{"formula": "tetragonal tin vanadium oxide (SnVO4)", "sg": "I41md", "xc": "derived from the RPA on the spins' coupling (on r2SCAN+U's orbitals)", "remark": "too small to rank the orders", "energy gain of the best antiparallel spin arrangement over parallel alignment in the random phase approximation [meV per magnetic atom]": 0.0}